crystal, symmetry, method, remark, harmonic average of the effective mass of holes over crystal directions [m_e]
cubic Sn3N4, I-43d, r2SCAN, doubtful, 1.329